[r²SCAN+rVV10] clean InP(110), reaction Al(CH3)3(g) → Al(CH3)2* + CH3* (dissociative adsorption; Al(CH3)2 goes to the P atom and CH3 to the In atom) at two bonded surface atoms (bare In and bare P), 1.47 nm² cell: zero-point vibrational energy (ZPVE) correction to the barrier from the adsorbed state = -0.02 eV, zero-point vibrational energy (ZPVE) correction to the transition state energy with respect to the isolated reactants = 0.05 eV, ZPE(adsorbed pre-reaction complex) − ZPE(separated reactants) = 0.06 eV, zero-point correction to the reaction energy (from the separated reactants to the product) = 0.05 eV
[PBEsol + Boltzmann transport with a constant mean free path] CdPt₅P in P4/mmm, r2SCAN structure (remark: the same calculation in r2SCAN missed its lab check): effective carrier density derived from the magnitude of the averaged Hall coefficient at 295 K = 1.46 ×10²² cm⁻³, μH(295 K) per nm of mean free path = 2.81 cm²/(V s)
[HSE] nitrogen incorporated in place of oxygen in an amorphous InGaZnO₄ network quenched at 270 kelvin per picosecond, at an O site originally bonded to Zn at 2.00 Å, Zn at 2.00 Å, In at 2.09 Å, Ga at 2.26 Å (remark: a learned potential made the glass; not checked against measurements, and a related check on crystals missed; one site in one model; includes a lasting rearrangement of the glass): (+/−) CTL above the VBM = 1.86 eV
[optB88-vdW//r²SCAN+rVV10] clean (0001) surface of ruthenium, AlCl3 adsorbed on a full inhibitor layer of aniline (bound by aniline → C6H6N* + ½ H2; 1.9 per nm²), 1.57 nm² cell (remark: not checked against measurements): molecular E_ads, negative for exothermic adsorption = -2.46 eV
[PBE0-D3(BJ)//ωB97X-D3(BJ)] the gas-phase dissociation SiF(NHMe) → Si(NHMe) + F (remark: not checked against measurements): ΔE_diss(0 K) = 6.10 eV
[optB88-vdW//r²SCAN+rVV10] clean (111) surface of copper, reaction Ru(EtCp)2 → Ru(EtCp)* + EtCp* (Ru(EtCp)2 = bis(ethylcyclopentadienyl)ruthenium) at a full inhibitor layer of butanethiol (bound by BuSH → C4H9S* + ½ H2; 6.1 per nm²), 1.48 nm² cell (remark: not checked against measurements; a surface atom is drawn up, over an unknown barrier; from a constrained structure, not a true saddle; its electronic state is in doubt): TS energy relative to separated reactants = 3.76 eV, reaction barrier from the adsorbed state = 4.40 eV, change in transition-state energy due to the inhibitor (inhibited − uninhibited, most favorable site on each) = 3.98 eV
[DD-PBE0 on HSE06 geometries] monoclinic HfO₂, Si-on-Hf substitution (SiHf), charge -1, spin 1/2, about C1 symmetry: total net spin on hafnium atoms = 0.04 electrons, total net spin on oxygen atoms = 0.35 electrons, total net spin on silicon atoms = 0.61 electrons
[r²SCAN+rVV10] a free-standing (-201) film of 6 cation layers cut from β (C2/m) Ga2O3, indexed on a 12.2 × 3.0 × 5.8 Å cell, 2×1 cell, with 1 H2O taken up on each face per 45 Å² cell (remark: not checked against measurements): energy relative to the bulk β (C2/m) phase and free H2O at 0 K = 164.7 meV per cation
[HSE] β-Si3N4 in P63/m, P on Si's site next to a vacancy of N, charge -1, spin 1/2, on the N site with 3 Si at a mean 1.74 Å, about C1 symmetry (remark: this charge is never the stable one): total net spin on nitrogen atoms = 0.29 electrons, total net spin on phosphorus atoms = 0.22 electrons, total net spin on silicon atoms = 0.49 electrons
[B2GP-PLYP-D3(BJ)//ωB97X-D3(BJ)] non-resonant production of the fragment ion pair Al⁺ + SiH₃O⁻ by electron impact on gaseous Al(OSiH₃) (remark: not checked against measurements): thermodynamic energy threshold E_thr at 0 K = 8.66 eV
[r²SCAN on HSE06 geometries] bixbyite In₂O₃ in Ia3̄, H–vacancy complex (Hᵢ–Vac(In)), charge -1, spin 1/2, on the In site with 6 O at a mean 2.19 Å, about C1 symmetry, nucleus: O with 3 In at 2.18 to 2.29 Å, with the most spin (remark: this charge is never the stable one): CQ(¹⁷O) = -11.5 MHz, integrated spin magnetization in the atom's Voronoi volume = 0.801 electrons
[r²SCAN with HSE06 band edges] monoclinic ZrO₂ in P2₁/c, Mn in an interstitial position (Mnᵢ) (remark: a lower state may be missing; less sure for a partly filled d or f shell; a charge may not be stable; the host's gap may be too narrow): (−/2−) CTL above the VBM = 5.06 eV, (−/2−) CTL below the CBM = 0.14 eV
[harmonic transition-state theory on optB88-vdW//rev-vdW-DF2] splitting of chemisorbed HF into fluorine and hydrogen adatoms on Mo(110) pre-covered by fluorine at 10.7 atoms/nm², 1.12 nm² cell (remark: the same calculation in rev-vdW-DF2 missed its lab check on clean surfaces' barriers; the layer rearranges into a higher form than its reference, and a lower one may exist; the layer has a lower arrangement that the search missed): log10 of the reverse rate constant in s⁻¹ at 300 °C, per site at unit coverages = -0.7
[detailed balance with unit sticking on r²SCAN+rVV10//rev-vdW-DF2] PH₃ adspecies on the Si-terminated (011) surface of PtSi (cell axes b < a < c) (remark: the same calculation in rev-vdW-DF2 missed its lab check on binding energies): lg(k_des/s⁻¹) at T = 200 °C = 5.8, lg(k_des/s⁻¹) at T = 300 °C = 7.5, lg(k_des/s⁻¹) at T = 400 °C = 8.6
[PBE0-D3(BJ) on r²SCAN+rVV10 geometries] amorphous phase of Si₂N₂O, reaction Si-N + H2 → Si-H + H-N of one molecule with one Si-N bond, at one 1.69 Å bond picked as typical, with the attacked Si bonded to 1 O and 3 N, and the leaving N to 3 Si at angles of 90° and 156° to the bond (remark: not checked against measurements; a learned potential made the glass): reactant complex energy with respect to the isolated molecule and the empty glass = 0.23 eV
[ωB97X-D3(BJ)] RuOF₄ + HCl → RuOClF₃ + HF protolysis transition state in the gas phase, singlet path: length of the Ru-F bond being cleaved = 1.98 Å, Mayer bond index of the breaking Ru···F bond = 0.56, length of the H-Cl bond being cleaved = 1.40 Å, Mayer bond index of the breaking H···Cl bond = 0.69, length of the developing ruthenium–chlorine bond = 2.52 Å, BO_Mayer(Ru–Cl) of the forming bond = 0.59
[r²SCAN-D4//ωB97X-D3(BJ)] gas-phase ion-pair formation e⁻ + Rh(dmae) → Rh⁻ + dmae⁺ (rearranged) + e⁻, dmae: 2-dimethylaminoethoxo (remark: not checked against measurements; a ground state's spin is unsure; an atom's spin-orbit lowering may be too small): thermodynamic energy threshold E_thr at 0 K = 7.29 eV
[optB88-vdW//rev-vdW-DF2] N₂H₄(ads) → NH₂NH(ads) + H(ads) on Rh(111) at a CH₂CHCH₂ precoverage of 3.0 nm⁻², 1.01 nm² cell (remark: the same calculation in rev-vdW-DF2 missed its lab check on clean surfaces' barriers; any barrier to entering the layer is left out): transition-state energy referenced to the vapour-phase reactant = -0.31 eV
[GGA-PBEsol] Y₅Si₃H in P6₃/mcm, r2SCAN structure (remark: a lower, magnetic state may exist): mean Fermi velocity vF = 2.80 ×10⁵ m/s
[scalar-relativistic MP2] F + Y system (two neutral atoms in free space), lowest electronic state found, classical scattering by the repulsive part of the potential, by centre-of-mass energy (remark: not checked against measurements): σMT(E = 100 eV) = 2.74 Å², σMT(E = 300 eV) = 1.67 Å², σMT(E = 1000 eV) = 0.835 Å², σMT(E = 3000 eV) = 0.375 Å²
[PBE0-D3(BJ)//ωB97X-D3(BJ)] gas-phase DEA reaction e⁻ + SbH → Sb + H⁻ (remark: not checked against measurements): thermodynamic energy threshold E_thr at 0 K = 1.88 eV
[r²SCAN] amorphous Ga-Zn oxide (Ga:Zn = 1:1), Ga atom (bonded to 4 O; 3.94 Å from the defect) at interstitial H (charge -1; as H on metal; nearest metals Zn at 1.7 Å, Zn at 1.9 Å, Ga at 2.4 Å, Ga at 3.2 Å and Zn at 3.3 Å) (remark: such values missed their lab check; a learned potential made the glass; usually not the lowest form at this charge): quadrupole interaction constant C_Q of the ⁷¹Ga nucleus = -20.2 MHz, η (EFG) = 0.80
[scalar-relativistic CCSD(T)] Mg + La system (two neutral atoms in free space), lowest electronic state found, classical scattering by the repulsive part of the potential, by centre-of-mass energy (remark: not checked against measurements; less sure, as one determinant describes the pair poorly): σMT(E = 100 eV) = 4.37 Å², σMT(E = 300 eV) = 2.37 Å², σMT(E = 1000 eV) = 1.18 Å², σMT(E = 3000 eV) = 0.557 Å²
[RPBE//rev-vdW-DF2] surface-bound Al(CH₃)₃F on aluminum-terminated RuAl(100) (remark: the same calculation in rev-vdW-DF2 missed its lab check): energy of formation from Al(s), CH₄(g), HF(g) and H₂(g) = -0.27 eV